Task: estimate the HSE06 on r2SCAN+rVV10 geometries result for a free-standing (110) film of 5 cation layers cut from polar orthorhombic (Pca21) Hf0.5Zr0.5O2 (polar axis c, Hf and Zr in alternate planes, bare) (remark: not checked against measurements; the k-mesh can miss a band edge).
Answer: electron affinity (EA) from the bulk conduction band minimum, higher-vacuum-level face 1.40 eV and EA (bulk band edge, lower-vacuum-level surface) 1.11 eV

Task: estimate the HSE06 on r2SCAN+rVV10 geometries result for a freestanding (101)-oriented HfO$_{2}$ thin film 6 cation layers thick, cut from the ferroelectric orthorhombic Pca2_1 phase (polar axis [001], coverage of 3 H$_{2}$O per 36 Å² on each face, with 1 H⁺ per 36 Å² shifted from the positive face to the negative face) (remark: not checked against measurements; sensitive to the arrangement of H; the k-mesh can miss a band edge).
Answer: χ (bulk CBM, P⁺ surface) 0.06 eV and depth of the bulk conduction band minimum below the vacuum level of the negative polar face 0.19 eV

Q: What does one-shot HSE06 on r2SCAN+rVV10 orbitals and geometries give for a free-standing (100) slab of antipolar orthorhombic (Pbca) ZrO$_{2}$ with 6 cation layers (indices based on a 10.1 × 5.3 × 5.1 Å unit cell, +1.5% in-plane biaxial strain, no adsorbates) (remark: not checked against measurements; the k-mesh can miss a band edge)?
A: The bulk-referenced electron affinity (average of the two surfaces) is 3.12 eV.

Q: What does HSE06 on r2SCAN+rVV10 geometries give for a free-standing (110) film of 4 cation layers cut from rutile (P42/mnm) TiO2 (2×1 cell, with 1 NH3 taken up on each face per 38 Å² cell) (remark: not checked against measurements; sensitive to the arrangement of H; the k-mesh can miss a band edge)?
A: The bulk-referenced electron affinity (average of the two surfaces) is 2.92 eV.